Calculated properties

Within DFT-PBEsol, the point defect Ti_Sc in tetragonal YScInN₃ [I4mm] (on 1 of 5 sublattice sites) (remark: doubtful) is found to have a total spin magnetic moment of the cell of 0.146 μB and a maximum spin magnetic moment on a single atom of 0.053 μB.

Within DFT-PBE, triclinic Si₄O₇N [P1] (middle dopant pair) is found to have a total spin magnetic moment of the cell of 2 μB, a maximum spin magnetic moment on a single atom of 0.519 μB and a defect pairing energy (negative when pairing is favourable) of -0.034 eV.

Within DFT-r2SCAN, the point defect Si_Al (site 3 of 3) in tetragonal ordered Ga₀.₁₂₅Al₀.₈₇₅As [P4̄m2] (on 1 of 14 sublattice sites) (remark: doubtful) is found to have a total spin magnetic moment of the cell of 0.281 μB and a maximum spin magnetic moment on a single atom of 0.028 μB.

The point defect Cd_Bi (site 2 of 2) in a sheet of GeBi₂Te₄ (on 1 of 8 sublattice sites) was studied in DFT-PBE (remark: doubtful), where its total spin magnetic moment of the cell equals 0.000 μB and its maximum spin magnetic moment on a single atom equals 0.000 μB.